| Crystal | Symmetry | Case | Method | Remark | Result |
|---|---|---|---|---|---|
| AgTe2Se | I4/mmm, #139 | -1.5% strain applied along the [001] axis | r²SCAN | doubtful | mean density of states in a window of roughly ±0.2 eV centred on EF 0.504 states/eV per atom; E_strain 1.486 meV atom⁻¹ |
| gallium antimonide | R-3m, #166 | pressure: 2 GPa | r²SCAN | - | mean density of states in a window of roughly ±0.2 eV centred on EF 0.487 states/eV per atom; mean Fermi velocity ⟨vF⟩ 13.54 10⁵ m/s; elastic stiffness c11 67.60 GPa; elastic stiffness c12 63.23 GPa; elastic stiffness c13 52.89 GPa; elastic stiffness c33 72.11 GPa |
| TiVGe4 | F222, #22 | under biaxial strain of -1.6% in the (001) plane | LDA | - | mean density of states in a window of roughly ±0.2 eV centred on EF 0.375 states/eV per atom; mean in-plane normal stress in the tension-positive convention -4.384 GPa |
| Li2PbSn | P4/mmm | +3% uniaxial strain along [110], other dimensions held | PBEsol | doubtful: the k-mesh, or the interpolation on it, may be too coarse | mean density of states in a window of roughly ±0.2 eV centred on EF 0.398 states/eV per atom; mean Fermi velocity ⟨vF⟩ 9.869 10⁵ m/s |
| PdNi3Si4 | Pm | +2% uniaxial strain along [001], other dimensions held | PBE | doubtful: the k-mesh, or the interpolation on it, may be too coarse | mean density of states in a window of roughly ±0.2 eV centred on EF 0.310 states/eV per atom |
| TaMo3As4 | P-6m2 | +2% uniaxial strain along [0001], other dimensions held | optB88-vdW | - | mean density of states in a window of roughly ±0.2 eV centred on EF 0.424 states/eV per atom; E_strain 6.731 meV atom⁻¹; uniaxial normal stress (compression negative) 6.391 GPa |
| rock-salt yttrium monoselenide | - | under biaxial strain of -1.2% in the (001) plane | WC | - | mean density of states in a window of roughly ±0.2 eV centred on EF 0.500 states/eV per atom; mean Fermi velocity ⟨vF⟩ 8.290 10⁵ m/s |
| CrNi3Tl2Se4 | P-4m2, #115 | +1% strain applied along the [001] axis | r²SCAN | doubtful | mean density of states in a window of roughly ±0.2 eV centred on EF 0.942 states/eV per atom; spin polarization ratio near the Fermi energy 19.05 %; maximum local spin moment 3.330 μ_B |